Computed values

Ba2InOsO6 [Fm-3m, no. 225]; r2SCAN; formation enthalpy -2.24 eV per atom
β-lead fluoride; r2SCAN; crystallographic density Dx 7.84 g/cm3; cohesive energy per atom 4.08 eV per atom; vs measured: density = 7658 kg/m³ (cubic, fluorite type (C1)); PbF2 (phase not stated): cohesive energy = 244.2 kcal/mol
Pt5AlSb [P4/mmm, no. 123]; r2SCAN; total magnetic moment per atom 0.00 μB per atom
ZrAl4 [P4/nmm]; r2SCAN; crystallographic density Dx 3.88 g/cm3; energy above the convex hull of competing phases 27 meV per atom; cohesive energy per atom 4.40 eV per atom; DOS at the Fermi level 0.35 per eV per atom
Ba2OsO6 [P-3m1, no. 164]; PBE; total magnetic moment per atom 0.00 μB per atom
pyrochlore Y2Mn2O7; r2SCAN+U; formation enthalpy -2.91 eV per atom
Mg7Zr2S11 [C2/m, no. 12]; PBEsol; crystallographic density Dx 3.06 g/cm3
VClF2 [P4_2/mnm, no. 136]; r2SCAN; crystallographic density Dx 3.47 g/cm3; energy above the convex hull of competing phases 38 meV per atom; cohesive energy per atom 4.63 eV per atom
AgP2 [P21/c]; HSEsol; total magnetic moment per atom 0.00 μB per atom
NaLiMnTe2 [P3m1, no. 156]; r2SCAN; formation enthalpy -0.96 eV per atom
BaSrThO4 [Cmc21]; r2SCAN; formation enthalpy -3.38 eV per atom
MgCd2TeO6 [R3]; HSEsol; calculated Eg 3.40 eV
KTl2Ag3S3 [P4/nmm]; r2SCAN+rVV10; crystallographic density Dx 6.94 g/cm3; energy above the convex hull of competing phases 32 meV per atom; cohesive energy per atom 3.14 eV per atom
orthorhombic VIr; PBE; crystallographic density Dx 14.61 g/cm3; energy above the convex hull of competing phases -24 meV per atom; cohesive energy per atom 6.89 eV per atom; DOS at the Fermi level 0.65 per eV per atom
Nb7B4C4 [Immm, no. 71]; r2SCAN; formation enthalpy -0.76 eV per atom
Nb4Se [P4_2/m, no. 84]; r2SCAN; formation enthalpy -0.37 eV per atom
NbRhSb [P6_3mc, no. 186]; PBE; formation enthalpy -0.33 eV per atom
K5AlSe4 [P-42m, no. 111]; HSE06; total magnetic moment per atom 0.00 μB per atom
KCuMn2O6 [Cmcm, no. 63]; PET-OMat, quasi-harmonic to first order (on a structure that the potential relaxed and DFT didn't); orientationally averaged coefficient of linear thermal expansion α at 300 K from a machine-learned interatomic potential 16.9 ppm/K; thermodynamic Grüneisen parameter at 300 K computed with a machine-learned interatomic potential 1.02; MLIP-predicted coefficient of thermal expansion αa at 300 K 8.1 ppm/K; coefficient of thermal expansion in the b direction at 300 K calculated with a machine learning interatomic potential 4.0 ppm/K; axial thermal expansivity (1/c)(dc/dT) at 300 K from an ML potential 38.6 ppm/K
LiIrSe2 [P-3m1, no. 164]; HSE06; calculated Eg 1.67 eV
pyrite-type lead dioxide; r2SCAN; incompressibility 161 GPa; vs measured: PbO2 (rutile type, P42/mnm): bulk modulus = 175 GPa
MnFeF6 [P2/c, no. 13]; r2SCAN+U; average volume per atom 12.6 Å^3/atom
Eu2RhPd [Pmma, no. 51]; r2SCAN (remark: the magnetic order is undecided); total magnetic moment per atom 0.00 μB per atom
Co2Ni2H [P-3m1, no. 164]; r2SCAN; formation enthalpy 0.07 eV per atom